{"compound": "titanium disilicide (TiSi2)", "space_group": "#63", "system": "O atoms randomly occupying interstitial sites, 3.0 per 100 lattice sites, begun on the site that a later DFT search found", "method": "DFT-PBEsol", "change in energy per interstitial (if begun instead on the site that a learned potential chose) [eV]": 0.19}
{"compound": "α-alumina", "space_group": "#167", "system": "Y-F pair (Y_{Al}–F_{O}), charge 0, spin 1/2, about C1 symmetry, nucleus: Al with 5 O at 1.78 to 2.11 Å, 2.73 Å from the atom with the most spin", "method": "DFT-HSE06", "remark": "this charge is never the stable one; the isotropic part lacks core polarization", "isotropic ²⁷Al hyperfine coupling a [MHz]": 722, "axial ²⁷Al hyperfine coupling b (A∥ = a + 2b) [MHz]": 32.5}
{"compound": "(101) surface of α-cristobalite SiO2 with 4.9 Q³ silanols/nm²", "system": "band of the Si-O stretch of O bonded to Hf and Si (mixed with the Hf-O stretch of O bonded to Hf and Si; one mode per cell) at the reacting site before the step O-HfCl3* + H2Se → O-HfCl2(SeH)* + HCl (earlier: HfCl4 binds at O-H and loses Cl as HCl), computational cell 1.6 nm² in area", "method": "DFT-PBEsol", "remark": "not checked against measurements; rough, from few k-points", "infrared intensity (per cell, summed over both in-plane directions) [km/mol]": 240}
{"compound": "hydrogenated amorphous silicon carbide (a-SiC:H, 42 at.% H, Si40C44H60 cell)", "system": "one CH4 molecule, at one cell's bottleneck, in a ring of 9 Si and 9 C atoms, centred 1.29 Å from the nearest atom of the undisturbed glass, closest contact H to H 1.69 Å, at the transition state", "method": "r2SCAN+rVV10", "remark": "the glass is a bond-switching model", "harmonic wavenumber of the guest with the glass held still (7th highest mode) [cm-1]": 1360, "harmonic wavenumber of the guest with the glass held still (8th highest mode) [cm-1]": 1320, "harmonic wavenumber of the guest with the glass held still (9th highest mode) [cm-1]": 1300, "harmonic wavenumber of the guest with the glass held still (10th highest mode) [cm-1]": 730, "harmonic wavenumber of the guest with the glass held still (11th highest mode) [cm-1]": 510, "harmonic wavenumber of the guest with the glass held still (12th highest mode) [cm-1]": 400}
{"compound": "bare, unpassivated NiSi(010) (space group No. 62, Pnma setting, b shortest)", "system": "N atom (bonded to H, C and Si, and to Si of the surface) of intact adsorbed SiH2(NHtBu)2, at a coverage of 0.44/nm²", "method": "r2SCAN ΔSCF on r2SCAN+rVV10 geometries", "remark": "not checked against measurements; the thin slab distorts; the surface is metastable, as it has a lower form", "core-level N 1s binding-energy shift (relative to N bonded to H, C and Si in gaseous SiH2(NHtBu)2, after adding the adsorbate-free surface's work function) [eV]": 0.58, "initial-state part of the N 1s shift (relative to N bonded to H, C and Si in gaseous SiH2(NHtBu)2, after adding the adsorbate-free surface's work function) [eV]": 3.23, "final-state (screening) part of the N 1s shift (relative to N bonded to H, C and Si in gaseous SiH2(NHtBu)2, after adding the adsorbate-free surface's work function) [eV]": -2.65}
{"compound": "(111) slab in vacuum with 5 cation layers cut from bulk rhombohedral HfO2 (space group R3)", "system": "indexed on a 5.1 × 5.1 × 5.1 Å cell, with 2 × (O replaced by NH) on each face per 44 Å² cell, faces named by its polarization as cut", "method": "LDA on r2SCAN+rVV10 geometries", "remark": "not checked against measurements", "energy of the crystal that it was cut from relative to the bulk monoclinic (P21/c) phase [meV per cation]": 182.9}
{"compound": "cubic yttrium oxide", "space_group": "#206", "system": "Mn at the Y position, Y site with O coordination number 6 and average bond distance 2.28 Å, supercell moment 3 μB for charge +1, 4 μB for charge 0", "method": "DFT-HSE06", "transition level above valence band (+1/0) [eV]": 1.92, "transition level below conduction band (+1/0) [eV]": 3.74}
{"compound": "Cu(110) (clean surface)", "system": "N atom (in NH2; bonded to 2 H, and to 2 Cu of the surface) of the adsorbed product of the step NH3 → NH2* + H* (NH3 dissociates at a bond to H), at a coverage of 0.93/nm²", "method": "PBEsol ΔSCF on r2SCAN+rVV10 geometries", "remark": "not checked against measurements; the product may have lower forms", "core-level N 1s binding-energy shift (relative to N bonded to 3 H in gaseous NH3, after adding the adsorbate-free surface's work function) [eV]": -3.27}
{"compound": "bare (10-10) surface of GaN", "system": "ordered monolayer of the phosphonic acid C2H7O3P (R-PO(OH)2 → RPO3H* + H*, R = ethyl, H* on a surface anion), 4.06 molecules per square nanometre, with 2 in the computational cell", "method": "BEEF-vdW on rev-vdW-DF2 geometries", "remark": "this kind of calculation missed its lab check; such changes were mostly too negative; protons moved, so the layer isn't quite the equation's product", "change in work function on coating (the step in the vacuum level, with no band bending) [eV]": 0.60}
{"compound": "HZO (HfZrO4)", "space_group": "#7", "system": "W-Si pair (W_{Hf}–Si_{Hf}), polar orthorhombic phase, Hf and Zr in alternate (001) planes, charge -1, spin 3/2, about C1 symmetry, nucleus: Zr with 7 O at 2.06 to 2.30 Å, 3.34 Å from the atom with the most spin", "method": "r2SCAN on HSE06 geometries", "remark": "hardly checked against measurements for such a metal; the isotropic part is numerically unsure by about 3 MHz; the isotropic part lacks core polarization; in a test radical the isotropic part was over 25% off the all-electron value", "isotropic ⁹¹Zr hyperfine coupling a [MHz]": -5.18}
{"compound": "Sc/F co-doped o-Hf0.5Zr0.5O2 (nonpolar Pbcn, Sc on 3.12% of cation sites, F on 1.56% of anion sites)", "system": "fully relaxed, single Zr16Hf15ScO63F SQS", "method": "DFT-PBEsol", "remark": "not checked against measurements", "energy relative to the polar Pca21 phase [meV per formula unit]": 88.6}
{"compound": "4H-silicon carbide", "system": "vacancy-N pair (V_{Si}–N_{C}), hk configuration, C(h) and Si(k) sites, total magnetic moment 1 μ_B for q = 0 and 2 μ_B for q = -1", "method": "DFT-HSE06", "remark": "may be a broken-symmetry spin state", "mass-weighted displacement ΔQ between the charge states (0/-1) [amu^½ Å]": 0.69, "largest displacement of an atom between the charge states (0/-1) [Å]": 0.07}